First-principles data

gas-phase reaction W(OEt)5 → W(OH)(OEt)4 + C2H4
functional: ωB97M(2)//ωB97M-V
remark: not checked against measurements
ΔH‡_298K for a single step: 232.2 kJ mol⁻¹

C$_{2}$H$_{6}$ on Si-terminated CoSi$_{2}$(111)
functional: rev-vdW-DF2
remark: this method missed its lab check
ΔE$_{ads}$ (negative for stable adsorption): -0.20 eV
formation energy (reference species: CH$_{4}$(g), H$_{2}$(g)): 0.51 eV

perovskite cell of 8 SrTiO$_{3}$ units with co-substitution of 4 Sr by La and 4 Ti by Ga, one quasirandom arrangement, vanishing stress tensor, sp. gr. P1
functional: HSE06 on r2SCAN+rVV10 geometries
remark: not checked against measurements
calculated band gap: 4.10 eV

monoclinic IGZO (space group No. 10), nitrogen in an interstitial position, Ga and Zn ordered in rows, charge +1, spin 1, about Cs symmetry, nucleus: O with 1 N at 1.24 Å, 1 Ga at 2.11 Å and 1 In at 2.31 Å, 1.24 Å from the atom with the most spin
functional: HSE06
remark: this charge is never the stable one
principal component of A(¹⁷O) with the smallest absolute value: 27.1 MHz
¹⁷O principal hyperfine coupling constant (middle by magnitude): -36.5 MHz
¹⁷O HFC principal value A$_{ii}$ (greatest in magnitude): -62.5 MHz
core-polarisation term of the isotropic ¹⁷O HFCC: 41.0 MHz

bare TiN(100) slab, reaction [C5H7O2]* + Mo(PhEt)2 → [C5H7O2]Mo(PhEt)* + PhEt (Mo(PhEt)2 = bis(ethylbenzene)molybdenum) at a full inhibitor layer of acetylacetone (enol) (bound by Hacac → C5H7O2* + ½ H2; 3.4 per nm²), simulation cell cross-section 1.78 nm²
functional: rev-vdW-DF2//r2SCAN+rVV10
remark: not checked against measurements; the separated products may be too high
ΔE, separated reactants → separated products: 1.60 eV

reaction Rh(C2H4)2(Cp)* → Rh(C2H4)(Cp)* + C2H4* on Rh(111)
functional: r2SCAN+rVV10//rev-vdW-DF2
remark: this method puts whole depositions too far uphill; the slab's lower magnetic state isn't used
reaction energy with each species adsorbed separately: -1.87 eV

dangling bond on a Ga atom back-bonded to two As and one O, near the interface between Al$_{2}$O$_{3}$ and GaAs(001) terminated by Ga, 0.8 Å into the GaAs from interface 1, the upper cation-terminated (001) face of GaAs against Al2O3, total charge 0, reaction: Ga-H + H′2 → Ga-H′ + HH′
functional: r2SCAN
remark: one path at one site in one model; the start was held apart, and is no minimum; a doubtful saddle; no saddle lies above both ends; not checked against measurements
energy barrier from the initial state to the transition state: 0.00 eV

e + SiClI → Cl + SiI+ + 2e (dissociative ionization, gas phase)
functional: B2GP-PLYP-D3(BJ)//ωB97X-D3(BJ)
remark: not checked against measurements
thermodynamic threshold energy at 0 K: 11.39 eV